compound	space group	theory	result	experimental value
cubic Ag1 Ba4 Hf4 K3 O24 Ta4	P-43m	r2SCAN meta-GGA	density 7.90 g cm⁻³; energy above the lowest-energy combination of other phases 10 meV/atom; energy of cohesion 6.69 eV per atom	-
trigonal tungsten trioxide	P3	r2SCAN meta-GGA	density 6.99 g cm⁻³; energy above the lowest-energy combination of other phases 23 meV/atom; energy of cohesion 6.41 eV per atom	WO3 (P21/c): cohesive energy = 2439.8 kJ/mol (standard enthalpy of atomisation at 298 K); WO3 (monoclinic, P21/c): density = 7.2 g/cm³
LiLuTi2O6	Pmc21	r2SCAN meta-GGA	density 5.85 g cm⁻³; energy above the lowest-energy combination of other phases -15 meV/atom; energy of cohesion 6.60 eV per atom	-
trigonal H1 Re3	P-31m	r2SCAN meta-GGA	density 20.27 g cm⁻³; energy above the lowest-energy combination of other phases 3 meV/atom; energy of cohesion 6.24 eV per atom; density of states at the Fermi level 0.39 per eV per atom	-
hexagonal K1 Rb1 Te2	P-62m	r2SCAN+rVV10	density 3.55 g cm⁻³; energy above the lowest-energy combination of other phases 37 meV/atom; energy of cohesion 2.68 eV per atom	-
HfTaCAs	P-6m2	DFT (PBEsol)	density 12.73 g cm⁻³; energy above the lowest-energy combination of other phases 13 meV/atom; density of states at the Fermi level 0.166 per eV per atom	-
triclinic As3 Ga1 Hg1 Si5	P1	r2SCAN+rVV10	density 4.83 g cm⁻³; energy above the lowest-energy combination of other phases 73 meV/atom; energy of cohesion 3.76 eV per atom	-
Ca2N	Pbcn	r2SCAN+rVV10	density 2.51 g cm⁻³; energy of cohesion 3.82 eV per atom; density of states at the Fermi level 0.216 per eV per atom	-
orthorhombic Cu1 Pr1 Ra1 S3	Pnma	r2SCAN+rVV10	density 5.55 g cm⁻³; energy above the lowest-energy combination of other phases 55 meV/atom	-
orthorhombic Al1 Co4 Fe5	Amm2	r2SCAN meta-GGA	density 7.90 g cm⁻³; energy above the lowest-energy combination of other phases 16 meV/atom; energy of cohesion 4.81 eV per atom	-
tetragonal Al2 Ga2 Y1	I4/mmm	r2SCAN meta-GGA	density 4.98 g cm⁻³; energy above the lowest-energy combination of other phases 27 meV/atom; energy of cohesion 3.83 eV per atom; density of states at the Fermi level 0.41 per eV per atom	-
orthorhombic Ir2 Sb2 Ta1 Y1	Pmn2_1	r2SCAN meta-GGA	density 11.56 g cm⁻³; energy above the lowest-energy combination of other phases 16 meV/atom; energy of cohesion 6.11 eV per atom	-